DFT results

Ti3ZrCrN5 [Cm] by WC (remark: doubtful: it includes the strain energy of another functional's geometry) → Ti<sub>3</sub>Cr<sub>2</sub>N<sub>5</sub>–Ti<sub>3</sub>Zr<sub>2</sub>N<sub>5</sub> mixing energy (C2/m endmembers as reference) 27.13 meV/atom